At the r2SCAN level, Ag2HfGeO5 (P-1) shows an average volume per atom of 16 Å³/atom.
At the r2SCAN+U level, SrTi4V3O12 (C2/m) shows a crystallographic density D_x of 4.39 g/cm3 and a decomposition energy ΔE_d (compound minus competing phases) of 58 meV atom⁻¹.
At the G0W0 with the Bethe-Salpeter equation (from r2SCAN) level, MgZr2O5 (Cmcm) shows an energy of the lowest-lying direct excitonic state at the G₀W₀+BSE level of 6.01 eV and a theoretical binding energy of the exciton associated with the optical gap of 0.99 eV.
According to r2SCAN+U, Cr2GeO5 (P-1) has a ΔE_f of -2.2 eV atom⁻¹.
According to r2SCAN, ZrCoPd2 (Pbcm) has a crystallographic density D_x of 9.91 g/cm3, a decomposition energy ΔE_d (compound minus competing phases) of 88 meV atom⁻¹, a cohesion energy of 5.20 eV atom⁻¹ and a total density of states (TDOS) at E_F of 0.50 per eV per atom.
At the r2SCAN level, Nb8Fe7IrSb8 (F-43m) shows a crystallographic density D_x of 9.01 g/cm3, a decomposition energy ΔE_d (compound minus competing phases) of 22 meV atom⁻¹, a cohesion energy of 4.93 eV atom⁻¹ and a total density of states (TDOS) at E_F of 0.29 per eV per atom.
According to r2SCAN, V2CrC2 (I4/mmm) has an energy of the lowest non-ferromagnetic order relative to the ferromagnetic state of -457 meV per magnetic atom.
According to r2SCAN, the MnFe2P3(1 0 1) surface (Pnma) has a surface energy σ of 1.4 J/m².
At the r2SCAN+U+rVV10 level, PtTiSF6 (C2221) shows an average volume per atom of 13 Å³/atom.
At the r2SCAN level, the (0001) surface of Ba4ZrIr2O12 (R-3m) shows a surface energy σ of 0.5 J/m².
According to r2SCAN, safflorite (cobalt diarsenide) (Pnnm) has a ΔE_f of -0.3 eV atom⁻¹. When it is measured, the formation enthalpy is -0.318 eV/atom (marcasite, 298 K).
At the HSE06 level, ordered Ba0.5Sr0.5ZrO3 (Cmmm) shows a theoretical bandgap energy of 4.7 eV.
According to r2SCAN+U+rVV10, Ta2VO7 (Cmmm) has an average volume per atom of 12 Å³/atom.
At the r2SCAN level, LiMgH3 (R-3) shows a bulk elastic modulus of 38 GPa.
At the r2SCAN+rVV10 level, Cu7Ga4Sb8 (P3) (no spin) shows a theoretical bandgap energy of 0.0 eV.
According to r2SCAN, Ag22Cd14Zn8S9 (P-4m2) has a bulk elastic modulus of 81 GPa.
According to r2SCAN+rVV10, Li26AgBi9 (P-62m) has a shear modulus G of 23.2 GPa and a modulus of elasticity in tension of 54 GPa.
At the r2SCAN+U level, K2Co3(P2O7)2·2H2O (P21/c) shows a maximum local moment m_max of 2.65 μB, a saturation magnetisation μ_0M_s of 0.00 T and an energy of the lowest non-ferromagnetic order relative to the ferromagnetic state of -1 meV per magnetic atom.
According to r2SCAN+rVV10, AgSn2As3 (Cc) has a net magnetization of 0.0 μ_B/atom.
At the r2SCAN+U level, manganese difluoride (R-3m) shows a theoretical minimum direct energy gap of 3.05 eV. In the lab, MnF2 (rutile, P42/mnm) shows a band gap of 9.0 eV.
At the r2SCAN level, SrCa2BiN3 (C2/m) shows a ΔE_f of -0.8 eV atom⁻¹.
According to r2SCAN+rVV10, LuAg3Br6 (P-31c) has a ΔE_f of -1.1 eV atom⁻¹.
According to r2SCAN, the Fr2CsAu3Bi2(0001) surface (R-3m) has a surface energy σ of 0.1 J/m².
At the r2SCAN level, Sr5Sn2Ge (I4/m) shows a crystallographic density D_x of 4.37 g/cm3, a decomposition energy ΔE_d (compound minus competing phases) of 62 meV atom⁻¹, a cohesion energy of 3.11 eV atom⁻¹ and a total density of states (TDOS) at E_F of 0.50 per eV per atom.